DFT results

Task: estimate the HSE06 result for W-site Ni in free-standing 2H-WSe2 single layer (remark: a hybrid suits the metal reservoir poorly; not checked against measurements).
Answer: formation energy when neutral (from fcc Ni and bcc W) 3.68 eV